DFT results

SnGeSi₂N₄ (I4̄, no. 82); revTPSS; DOS within ~0.2 eV of EF 0.135 states/eV per atom
HgBiS₂ (P3m1, no. 156); DFT-PBEsol; DOS within ~0.2 eV of EF 0.418 states/eV per atom; mean carrier speed at the Fermi energy 4.478 10⁵ m/s
TiMo6 (Fmmm), -2.4% biaxial strain in the (010) plane; LDA (VWN); DOS within ~0.2 eV of EF 0.685 states/eV per atom
ZrNbN₂ (P4/mmm, no. 123); DFT-PBEsol; DOS within ~0.2 eV of EF 0.459 states/eV per atom; mean carrier speed at the Fermi energy 8.011 10⁵ m/s
CdSnN₂ (P3m1, no. 156), at a pressure of 3 GPa; DFT-PBEsol; DOS within ~0.2 eV of EF 0.170 states/eV per atom; mean carrier speed at the Fermi energy 1.869 10⁵ m/s
NbWS2Se2, sheet, +0.5% uniaxial strain along a shortest lattice vector; DFT-PBE; DOS within ~0.2 eV of EF 0.491 states/eV per atom
VNbN₂ (P3m1, no. 156), at the lattice parameters of TaNbN₂; DFT (LDA); DOS within ~0.2 eV of EF 0.536 states/eV per atom; mean carrier speed at the Fermi energy 2.347 10⁵ m/s
AlGeN₂ (P6₃/mmc, no. 194); DFT-PBEsol; DOS within ~0.2 eV of EF 0.356 states/eV per atom
Pd₃Ni₃GeSi₂ (P6̄, no. 174), -3% biaxial strain in (0001), no Poisson relaxation; WC; DOS within ~0.2 eV of EF 0.246 states/eV per atom; strain energy 33.35 meV/atom; mean in-plane stress σ∥ (positive = tensile) -14.95 GPa
CaCuP (P63/mmc), +3% uniaxial strain along [0001]; DFT-PBEsol; DOS within ~0.2 eV of EF 0.200 states/eV per atom; strain energy 4.423 meV/atom; uniaxial stress (tension positive) 2.431 GPa
LuAg2MnO4 (C2/m); DFT-PBE; DOS within ~0.2 eV of EF 0.149 states/eV per atom; spin polarization around the Fermi energy 98.22 %; largest single-site spin moment (m_max) 3.630 Bohr magnetons
SnSi₂ (P6/mmm, no. 191); DFT-PBEsol; DOS within ~0.2 eV of EF 0.527 states/eV per atom; mean carrier speed at the Fermi energy 11.79 10⁵ m/s; energy per atom referenced to the P3m1 structure 203.1 meV/atom
Hf₂Ti₂CN₃ (R3m, no. 160), under biaxial strain of -1% in the (0001) plane; AM05; DOS within ~0.2 eV of EF 0.349 states/eV per atom
NbO₂ (Fm3̄m, no. 225); DFT-PBEsol; DOS within ~0.2 eV of EF 1.160 states/eV per atom; mean carrier speed at the Fermi energy 1.940 10⁵ m/s; energy per atom referenced to the C2/m structure 169.5 meV/atom
RuGe (P6₃/mmc, no. 194), starting prototype: NiAs; SCAN; DOS within ~0.2 eV of EF 0.509 states/eV per atom
GeMoCSn (R3m, no. 160); rev-vdW-DF2; DOS within ~0.2 eV of EF 0.905 states/eV per atom; mean carrier speed at the Fermi energy 3.838 10⁵ m/s